Simulation summary

When the reaction ZnCl2(g) + Si2H6(g) → Zn(SiH3)Cl(g) + SiH3Cl(g) is calculated with ωB97X-D3(BJ), the activation entropy at 298 K and 1 bar relative to the separated reactants on the singlet surface is -138.0 J/(mol K) and the ZPVE term in the enthalpy barrier for the singlet channel with respect to infinitely separated reactants is 4.7 kJ/mol.
When the reaction AlH(CH3)2(g) + Si2H6(g) → AlH(SiH3)(CH3)(g) + SiH3CH3(g) is calculated with ωB97X-D3(BJ), the activation entropy at 298 K and 1 bar relative to the separated reactants on the singlet surface is -186.8 J/(mol K) and the ZPVE term in the enthalpy barrier for the singlet channel with respect to infinitely separated reactants is 14.4 kJ/mol.